Computed values

hybrid DFT (HSE06) gives a missing oxygen atom near the interface of o-HfO2(100) on a-SiO2 (0.3 Å into the orthorhombic HfO2 layer from interface 2, coordinated by 2 Hf plus 1 Si) (remark: one site in one model; a metastable level; the defect moves or rebonds away from this site; a nearby site is lower; a lower state of another sort isn't counted; not converged with the cell's size; this method missed its lab check; includes rebonding) a vertical +1 → +2 transition level above the valence band maximum of orthorhombic HfO2 of 0.37 eV and a mass-weighted displacement ΔQ between charge states +2 and +1 of 16.1 amu^½ Å.